DFT results

## gas-phase reaction ScCl3(NH2Me) → ScCl3 + MeNH2
a collision-limit estimate on ωB97M-V//PBE0-D3(BJ) results
remark: not checked against measurements
upper bound on log10(k∞/s⁻¹) at 200 °C: -0.5
upper bound on log10(k∞/s⁻¹) at 300 °C: 2.7
upper bound on log10(k∞/s⁻¹) at 400 °C: 4.9

## gas-phase reaction TeH(NMe2) → TeH + NMe2
a collision-limit estimate on CCSD(T)//PBE0-D3(BJ) results
remark: not checked against measurements; spin-orbit coupling is treated only roughly
upper bound on log10(k∞/s⁻¹) at 200 °C: -0.8
upper bound on log10(k∞/s⁻¹) at 300 °C: 2.4
upper bound on log10(k∞/s⁻¹) at 400 °C: 4.7

## gas-phase reaction Ge(SMe)4 → Ge(SMe)3 + SMe
a collision-limit estimate on ωB97M-V//PBE0-D3(BJ) results
remark: not checked against measurements
upper bound on log10(k∞/s⁻¹) at 200 °C: -13.2
upper bound on log10(k∞/s⁻¹) at 300 °C: -7.4
upper bound on log10(k∞/s⁻¹) at 400 °C: -3.4

## gas-phase reaction LaCl3(AsH3) → LaCl3 + AsH3
a collision-limit estimate on r2SCAN-D4//PBE0-D3(BJ) results
remark: not checked against measurements
upper bound on log10(k∞/s⁻¹) at 200 °C: 11.4
upper bound on log10(k∞/s⁻¹) at 300 °C: 12.4
upper bound on log10(k∞/s⁻¹) at 400 °C: 13.1

## gas-phase reaction TiI(OMe)3 → Ti(OMe)3 + I
a collision-limit estimate on CCSD(T)//PBE0-D3(BJ) results
remark: not checked against measurements
upper bound on log10(k∞/s⁻¹) at 200 °C: -12.4
upper bound on log10(k∞/s⁻¹) at 300 °C: -7.0
upper bound on log10(k∞/s⁻¹) at 400 °C: -3.2

## gas-phase reaction CrO2(OiPr)2 → CrO2(OiPr) + OiPr
a collision-limit estimate on PBE0-D3(BJ) results
remark: not checked against measurements
upper bound on log10(k∞/s⁻¹) at 200 °C: -10.7
upper bound on log10(k∞/s⁻¹) at 300 °C: -5.2
upper bound on log10(k∞/s⁻¹) at 400 °C: -1.3

## gas-phase reaction Ni(C2H4)(CO)3 → Ni(C2H4)(CO)2 + CO
a collision-limit estimate on ωB97M-V//PBE0-D3(BJ) results
remark: not checked against measurements; unsure, as CCSD(T) disagrees
upper bound on log10(k∞/s⁻¹) at 200 °C: 11.3
upper bound on log10(k∞/s⁻¹) at 300 °C: 12.3
upper bound on log10(k∞/s⁻¹) at 400 °C: 13.1

## gas-phase reaction Al(iPr)3 → Al(iPr)2 + iPr
a collision-limit estimate on CCSD(T)//PBE0-D3(BJ) results
remark: not checked against measurements
upper bound on log10(k∞/s⁻¹) at 200 °C: -13.1
upper bound on log10(k∞/s⁻¹) at 300 °C: -7.3
upper bound on log10(k∞/s⁻¹) at 400 °C: -3.3

## the gas-phase reaction MoO(OtBu)4 → MoO(OtBu)3 + OtBu
a collision-limit estimate on ωB97M(2)//PBE0-D3(BJ) results
remark: not checked against measurements
upper bound on log10(k∞/s⁻¹) at 200 °C: -7.5
upper bound on log10(k∞/s⁻¹) at 300 °C: -2.5
upper bound on log10(k∞/s⁻¹) at 400 °C: 1.1

## gas-phase reaction Mo(MeCp)(CO)2(NO) → Mo(MeCp)(CO)(NO) + CO
a collision-limit estimate on r2SCAN-D4//PBE0-D3(BJ) results
remark: not checked against measurements
upper bound on log10(k∞/s⁻¹) at 200 °C: -8.1
upper bound on log10(k∞/s⁻¹) at 300 °C: -3.6
upper bound on log10(k∞/s⁻¹) at 400 °C: -0.4

## gas-phase reaction ZnCp2 → ZnCp + Cp
a collision-limit estimate on r2SCAN-D4//PBE0-D3(BJ) results
remark: not checked against measurements
upper bound on log10(k∞/s⁻¹) at 200 °C: -7.3
upper bound on log10(k∞/s⁻¹) at 300 °C: -2.7
upper bound on log10(k∞/s⁻¹) at 400 °C: 0.5

## gas-phase reaction Fe(nacnac)2 → Fe(nacnac) + nacnac, nacnac: N,N'-dimethyl-2,4-pentanediiminato
a collision-limit estimate on r2SCAN-D4//PBE0-D3(BJ) results
remark: not checked against measurements; a ground state's spin is unsure
upper bound on log10(k∞/s⁻¹) at 200 °C: -27.7
upper bound on log10(k∞/s⁻¹) at 300 °C: -19.2
upper bound on log10(k∞/s⁻¹) at 400 °C: -13.2

## the gas-phase reaction Cu(dmamp) → Cu + dmamp, dmamp: 1-dimethylamino-2-methyl-2-propoxo
a collision-limit estimate on PBE0-D3(BJ) results
remark: not checked against measurements
upper bound on log10(k∞/s⁻¹) at 200 °C: -12.1
upper bound on log10(k∞/s⁻¹) at 300 °C: -7.0
upper bound on log10(k∞/s⁻¹) at 400 °C: -3.3

## gas-phase reaction [Cd(NMe2)2]2 → 2 Cd(NMe2)2
a collision-limit estimate on ωB97M(2)//PBE0-D3(BJ) results
remark: not checked against measurements
upper bound on log10(k∞/s⁻¹) at 200 °C: 4.2
upper bound on log10(k∞/s⁻¹) at 300 °C: 6.9
upper bound on log10(k∞/s⁻¹) at 400 °C: 8.7

## gas-phase reaction GeCl3(NH2) → GeCl2(NH2) + Cl
a collision-limit estimate on PBE0-D3(BJ) results
remark: not checked against measurements
upper bound on log10(k∞/s⁻¹) at 200 °C: -23.7
upper bound on log10(k∞/s⁻¹) at 300 °C: -16.6
upper bound on log10(k∞/s⁻¹) at 400 °C: -11.6

## gas-phase reaction MoCl5(OH) → MoCl5 + OH
a collision-limit estimate on CCSD(T)//PBE0-D3(BJ) results
remark: not checked against measurements
upper bound on log10(k∞/s⁻¹) at 200 °C: -3.1
upper bound on log10(k∞/s⁻¹) at 300 °C: 0.5
upper bound on log10(k∞/s⁻¹) at 400 °C: 3.0

## gas-phase reaction BiH2(iBu) → BiH2 + iBu
a collision-limit estimate on ωB97M-V//PBE0-D3(BJ) results
remark: not checked against measurements
upper bound on log10(k∞/s⁻¹) at 200 °C: -2.3
upper bound on log10(k∞/s⁻¹) at 300 °C: 1.4
upper bound on log10(k∞/s⁻¹) at 400 °C: 4.0

## the gas-phase reaction RuCp(SiH3)(CO)2 → Ru(SiH3)(CO)2 + Cp
a collision-limit estimate on PBE0-D3(BJ) results
remark: not checked against measurements
upper bound on log10(k∞/s⁻¹) at 200 °C: -28.0
upper bound on log10(k∞/s⁻¹) at 300 °C: -19.4
upper bound on log10(k∞/s⁻¹) at 400 °C: -13.4

## the gas-phase reaction ZnCl(SMe) → ZnCl + SMe
a collision-limit estimate on PBE0-D3(BJ) results
remark: not checked against measurements
upper bound on log10(k∞/s⁻¹) at 200 °C: -16.6
upper bound on log10(k∞/s⁻¹) at 300 °C: -10.6
upper bound on log10(k∞/s⁻¹) at 400 °C: -6.4

## gas-phase reaction WOF4(OMe2) → WOF4 + Me2O
a collision-limit estimate on r2SCAN-D4//PBE0-D3(BJ) results
remark: not checked against measurements
upper bound on log10(k∞/s⁻¹) at 200 °C: 8.6
upper bound on log10(k∞/s⁻¹) at 300 °C: 10.2
upper bound on log10(k∞/s⁻¹) at 400 °C: 11.3

## gas-phase reaction Nb(NtBu)(OMe)3 → Nb(NtBu)(OMe)2 + OMe
a collision-limit estimate on PBE0-D3(BJ) results
remark: not checked against measurements
upper bound on log10(k∞/s⁻¹) at 200 °C: -26.7
upper bound on log10(k∞/s⁻¹) at 300 °C: -18.5
upper bound on log10(k∞/s⁻¹) at 400 °C: -12.8

## the gas-phase reaction CuCl(NCMe) → CuCl + MeCN, NCMe: acetonitrile
a collision-limit estimate on PBE0-D3(BJ) results
remark: not checked against measurements
upper bound on log10(k∞/s⁻¹) at 200 °C: -1.6
upper bound on log10(k∞/s⁻¹) at 300 °C: 1.8
upper bound on log10(k∞/s⁻¹) at 400 °C: 4.1

## the gas-phase reaction Ba(NEt2)2 → Ba(NEt2) + NEt2
a collision-limit estimate on CCSD(T)//PBE0-D3(BJ) results
remark: not checked against measurements
upper bound on log10(k∞/s⁻¹) at 200 °C: -9.6
upper bound on log10(k∞/s⁻¹) at 300 °C: -4.5
upper bound on log10(k∞/s⁻¹) at 400 °C: -0.9

## gas-phase reaction Sb(NMe2)3 → Sb(NMe2)2 + NMe2
a collision-limit estimate on PBE0-D3(BJ) results
remark: not checked against measurements
upper bound on log10(k∞/s⁻¹) at 200 °C: -3.7
upper bound on log10(k∞/s⁻¹) at 300 °C: 0.5
upper bound on log10(k∞/s⁻¹) at 400 °C: 3.4

## gas-phase reaction [InFCl2]2 → 2 InFCl2
a collision-limit estimate on r2SCAN-D4//PBE0-D3(BJ) results
remark: not checked against measurements
upper bound on log10(k∞/s⁻¹) at 200 °C: -2.1
upper bound on log10(k∞/s⁻¹) at 300 °C: 1.7
upper bound on log10(k∞/s⁻¹) at 400 °C: 4.4

## gas-phase reaction SeH2 → SeH + H
a collision-limit estimate on r2SCAN-D4//PBE0-D3(BJ) results
remark: not checked against measurements
upper bound on log10(k∞/s⁻¹) at 200 °C: -19.8
upper bound on log10(k∞/s⁻¹) at 300 °C: -13.6
upper bound on log10(k∞/s⁻¹) at 400 °C: -9.2

## the gas-phase reaction SiCl2(PMe3) → SiCl2 + PMe3
a collision-limit estimate on ωB97M-V//PBE0-D3(BJ) results
remark: not checked against measurements
upper bound on log10(k∞/s⁻¹) at 200 °C: 7.0
upper bound on log10(k∞/s⁻¹) at 300 °C: 8.9
upper bound on log10(k∞/s⁻¹) at 400 °C: 10.3

## gas-phase reaction HfCl4(PH3) → HfCl4 + PH3
a collision-limit estimate on ωB97M-V//PBE0-D3(BJ) results
remark: not checked against measurements; at the collision or kT/h limit
upper bound on log10(k∞/s⁻¹) at 300 °C: 13.1

## gas-phase reaction MoCl5I → MoCl5 + I
a collision-limit estimate on CCSD(T)//PBE0-D3(BJ) results
remark: not checked against measurements; at the collision or kT/h limit
upper bound on log10(k∞/s⁻¹) at 200 °C: 13.0

## the gas-phase reaction BMe2I → BMe2 + I
a collision-limit estimate on r2SCAN-D4//PBE0-D3(BJ) results
remark: not checked against measurements
upper bound on log10(k∞/s⁻¹) at 200 °C: -21.0
upper bound on log10(k∞/s⁻¹) at 300 °C: -14.4
upper bound on log10(k∞/s⁻¹) at 400 °C: -9.8

## the gas-phase reaction SbH2(NEt2) → SbH2 + NEt2
a collision-limit estimate on PBE0-D3(BJ) results
remark: not checked against measurements
upper bound on log10(k∞/s⁻¹) at 200 °C: -2.0
upper bound on log10(k∞/s⁻¹) at 300 °C: 1.6
upper bound on log10(k∞/s⁻¹) at 400 °C: 4.0

## the gas-phase reaction BaEt2 → BaEt + Et
a collision-limit estimate on ωB97M-V//PBE0-D3(BJ) results
remark: not checked against measurements
upper bound on log10(k∞/s⁻¹) at 200 °C: -1.7
upper bound on log10(k∞/s⁻¹) at 300 °C: 2.0
upper bound on log10(k∞/s⁻¹) at 400 °C: 4.5